Calculated properties

Calculations on lanthanum scandium ruthenium oxide (LaScRuO6) (P312) with r²SCAN yield a d ln M/d ln V of 0.07 and a bulk modulus of 131 GPa.
With r²SCAN, we obtain for intermetallic Ti2IrZn (Cmcm) a plasma frequency of 2.62 eV, a root-mean-square Fermi velocity of 2.16 ×10⁵ m/s, a ρλ of 17.6 ×10⁻¹⁶ Ω m², an ωp,min of 2.20 eV, a Drude plasma energy (maximum over directions) of 3.18 eV and a product of resistivity and electron mean free path along the most favourable axis of 13.2 ×10⁻¹⁶ Ω m².
Calculations on Mg2CuZn (P4/mmm) with r²SCAN yield a real part of the dielectric function at 633 nm of -33 and an imaginary part of the relative permittivity at 633 nm of 15.
With r2SCAN+rVV10, we obtain for La4SI5 (C2/m) a formation energy of -1.8 eV per atom.